Compound  Space group  Theory  Remark  Magnetic moment per atom [Bohr magnetons per atom]
Na3In2  I213  DFT-r2SCAN  -  0.00
monoclinic TiFe<sub>2</sub>BaO<sub>6</sub>  No. 8  r2SCAN+U  the magnetic order is undecided  0.12